First-principles data

| compound | symmetry | system | functional | remark | result |
|---|---|---|---|---|---|
| alpha-Al2O3 | R-3c, rhombohedral | oxygen–aluminum divacancy, most stable geometry for each charge state | HSE06 hybrid DFT | the supercell may bias an open shell's anisotropy; not checked against measurements | lowest principal value of the elastic dipole (positive if it expands the crystal) (charge +1, Fermi level at the valence band top) 1.6 eV; middle principal value of the elastic dipole (positive if it expands the crystal) (charge +1, Fermi level at the valence band top) 6.8 eV; highest principal value of the elastic dipole (positive if it expands the crystal) (charge +1, Fermi level at the valence band top) 13.7 eV |
| baddeleyite-type HfO2 | - | defect pair of a Ti-on-Hf substitution and a F-on-O substitution, most stable geometry for each charge state | HSE06 hybrid DFT | not checked against measurements | lowest principal value of the elastic dipole (positive if it expands the crystal) (charge +1, Fermi level at the valence band top) -11.6 eV; middle principal value of the elastic dipole (positive if it expands the crystal) (charge +1, Fermi level at the valence band top) -4.9 eV; highest principal value of the elastic dipole (positive if it expands the crystal) (charge +1, Fermi level at the valence band top) -3.4 eV |
| 4H-SiC | P6_3mc, hexagonal | defect pair of a P-on-C substitution and a B-on-C substitution, most stable geometry for each charge state | HSE06 hybrid DFT | not checked against measurements | lowest principal value of the elastic dipole (positive if it expands the crystal) (charge +1, Fermi level at the valence band top) 15.9 eV; middle principal value of the elastic dipole (positive if it expands the crystal) (charge +1, Fermi level at the valence band top) 24.3 eV; highest principal value of the elastic dipole (positive if it expands the crystal) (charge +1, Fermi level at the valence band top) 28.4 eV |
| hexagonal GaN | - | interstitial Cl, in the lowest-energy configuration along its migration path | r2SCAN meta-GGA | a rival form or path lies close; not checked against measurements | lowest principal value of the elastic dipole (positive if it expands the crystal) (charge -1, Fermi level at the valence band top) 16.8 eV; middle principal value of the elastic dipole (positive if it expands the crystal) (charge -1, Fermi level at the valence band top) 16.8 eV; highest principal value of the elastic dipole (positive if it expands the crystal) (charge -1, Fermi level at the valence band top) 45.4 eV |
| beta-Ga2O3 | C2/m, monoclinic | defect pair of the O self-interstitial and the O self-interstitial, most stable geometry for each charge state | HSE06 hybrid DFT | not checked against measurements | lowest principal value of the elastic dipole (positive if it expands the crystal) (charge +2, Fermi level at the valence band top) 12.5 eV; middle principal value of the elastic dipole (positive if it expands the crystal) (charge +2, Fermi level at the valence band top) 18.0 eV; highest principal value of the elastic dipole (positive if it expands the crystal) (charge +2, Fermi level at the valence band top) 25.6 eV |
| c-Si | - | substitutional Ni, most stable geometry for each charge state | DD-r2SCAN | the spin is unsure | lowest principal value of the elastic dipole (positive if it expands the crystal) (charge -1, Fermi level at the valence band top) -11.6 eV; middle principal value of the elastic dipole (positive if it expands the crystal) (charge -1, Fermi level at the valence band top) -5.4 eV; highest principal value of the elastic dipole (positive if it expands the crystal) (charge -1, Fermi level at the valence band top) 2.6 eV |
| wurtzite AlN | P63mc | Pd on Al's site, in its lowest form at each charge | DD-r2SCAN | not checked against measurements | lowest principal value of the elastic dipole (positive if it expands the crystal) (charge -1, Fermi level at the valence band top) 4.2 eV; middle principal value of the elastic dipole (positive if it expands the crystal) (charge -1, Fermi level at the valence band top) 14.3 eV; highest principal value of the elastic dipole (positive if it expands the crystal) (charge -1, Fermi level at the valence band top) 18.5 eV |
| InGaZnO4 (indium gallium zinc oxide) | P2/m, monoclinic | S-on-O substitution, cation-ordered structure, lowest-energy configuration for each charge state | r2SCAN meta-GGA | not checked against measurements | lowest principal value of the elastic dipole (positive if it expands the crystal) (charge 0) 12.0 eV; middle principal value of the elastic dipole (positive if it expands the crystal) (charge 0) 12.5 eV; highest principal value of the elastic dipole (positive if it expands the crystal) (charge 0) 18.7 eV |
| low quartz (SiO2) | - | defect pair of a Si vacancy defect and a F-on-O substitution, most stable geometry for each charge state | HSE06 hybrid DFT | not checked against measurements | lowest principal value of the elastic dipole (positive if it expands the crystal) (charge +1, Fermi level at the valence band top) -12.5 eV; middle principal value of the elastic dipole (positive if it expands the crystal) (charge +1, Fermi level at the valence band top) 0.8 eV; highest principal value of the elastic dipole (positive if it expands the crystal) (charge +1, Fermi level at the valence band top) 5.2 eV |